Computed values

Formula	Space group	Functional	TDDFT mean energy of the F-centre absorption band [eV]	Position of the lowest-energy component of the F-center band from time-dependent DFT [eV]	TD-DFT splitting of the F-centre absorption band [eV]
Cs2SrF4	I4/mmm	TDDFT on the F centre (PBE0, in an embedded cluster)	2.56	2.306	0.77